Within SCAN, the (110) face of GaSb (8.6 Å thick layer) is found to have an electron affinity (EA) of 4.07 eV. Measurements on it find an electron affinity of 4.06 eV (single crystal, (110) face, photoelectric threshold minus gap).
The (001) face of BiNaO₂ in P2₁/m, monoclinic (6.5 Å thick layer) was studied in GGA-PBE (remark: doubtful: the cells may differ in a second way, such as a distortion that only some of them made, so their differences needn't come from the stated change), where its electron affinity (EA) equals 2.16 eV.
Within r2SCAN+D3(BJ), a sheet of Sn3GeSe8 in P2/m (2 layers) is found to have an electron affinity (EA) of 5.53 eV.
The (001) face of rutile HfO₂ (6.4 Å thick layer) was studied in RPBE, where its electron affinity (EA) equals 1.71 eV. In experiments on HfO2 (phase not stated), the electron affinity is 2.7 eV.
Within r²SCAN, the (100) surface of matlockite-type BaFCl in P4/nmm (6.5 Å film) is found to have an electron affinity (EA) of 0.71 eV.
Within HSE, the (112̄0) face of rosiaite-type PbSb₂O₆ (5.4 Å thick layer) is found to have an electron affinity (EA) of 4.05 eV.
Within DFT-LDA, a 2D sheet of ordered GaTe₀.₅Se₀.₅ (remark: doubtful) is found to have an electron affinity (EA) of 3.77 eV.
Within GGA-PBE, a neutral vacant Te site in a sheet of TiSTe (supercell of 36 atoms at an in-plane biaxial strain of +3%) (remark: doubtful) is found to have an electron affinity (EA) of 5.01 eV.
Within GGA-PBEsol, a (001)-oriented slab of LiBr (~14 Å thick) is found to have an electron affinity (EA) of 1.66 eV.
Within WC, the (101̄0) face of wurtzite CdSe (7.6 Å thick layer) is found to have an electron affinity (EA) of 4.42 eV. Measurements on CdSe (P63mc) find an electron affinity of 4.95 eV (approximate value).
Within PBE+D3(BJ), the (112̄0) face of ordered MgCl₁.₅Br₀.₅ in P6̄m2, hexagonal (6.5 Å thick layer) is found to have an electron affinity (EA) of 3.57 eV.
Within GGA-PBEsol, a 2D sheet of GaAl₃Te₂SeS (remark: doubtful) is found to have an electron affinity (EA) of 3.77 eV.
Within WC, a (100)-oriented slab of ZrO₂ (ca. 9 Å thick, outermost zirconium exchanged for titanium) is found to have an electron affinity (EA) of 4.33 eV.
Within HSE, the (112̄0) face of B₂NP in R3m, rhombohedral (7.3 Å thick layer) is found to have an electron affinity (EA) of 4.44 eV.
A 2D sheet of BiSbTe₃ in P2₁/m, monoclinic (2L) was studied in PBE+D3(BJ), where its electron affinity (EA) equals 4.35 eV.
The (112̄0) face of Al₂NP in R3m, rhombohedral (8.6 Å thick layer) was studied in r²SCAN, where its electron affinity (EA) equals 4.15 eV.
The (112̄0) face of GaAl₂NP₂ in P3m1, trigonal (3.6 Å thick layer) was studied in HSE03, where its electron affinity (EA) equals 3.59 eV.
A sheet of PbBr2 in Cmce (1 layer) was studied in r2SCAN+rVV10, where its electron affinity (EA) equals 4.07 eV.
A 2D sheet of Bi₃SbS₂TeSe₃ in Cm, monoclinic (2L) was studied in r2SCAN+D3(BJ) (remark: doubtful), where its electron affinity (EA) equals 5.54 eV.
Within HSE06@PBE, a sheet of H3OF in Pnma (2 layers) is found to have an electron affinity (EA) of 1.55 eV.
The (110) face of Ge₂N₂O in Cmc2₁, orthorhombic (14.8 Å thick layer) was studied in PBE0@PBE, where its electron affinity (EA) equals 3.56 eV.
The (010) face of Au₂O₃ in Fdd2, orthorhombic (6.5 Å thick layer) was studied in GGA-PBE, where its electron affinity (EA) equals 6.43 eV.
Within PBE+D3(BJ), a 2D sheet of Ge₅SiP₆ in Cm, monoclinic (1L) is found to have an electron affinity (EA) of 3.99 eV.
The (11-20) surface of GaBN2 in P3m1 (5.7 Å film) was studied in r²SCAN, where its electron affinity (EA) equals 3.10 eV.